| Crystal | Case | Functional | Height of the departing fragment above its starting position at 7.55 fs [Å] | Height of the departing fragment above its starting position at 16.08 fs [Å] | Height of the departing fragment above its starting position at 25.89 fs [Å] | Height of the departing fragment above its starting position at 37.77 fs [Å] | Height of the departing fragment above its starting position at 51.24 fs [Å] | Height of the departing fragment above its starting position at 67.04 fs [Å] |
|---|---|---|---|---|---|---|---|---|
| initially bare Al(111), then modified (added F: 21.8 per nm²) | recoil ejection of AlF from the surface, kick along the outward normal to the group AlF as a whole with ligands that it shared with its neighbours, which has 3 Al-Al, 5 Al-F and 1 F-Al bonds to the surface and whose Al lies 1.01 Å below the highest atom, 0.83 nm² cell at 0 K, one trajectory after a recoil of 12.74 eV, the departing fragment being the kicked atoms with any ligands that hung on them, less any that have broken away | r2SCAN molecular dynamics | 0.53 | 1.05 | 1.55 | 2.06 | 2.52 | 3.02 |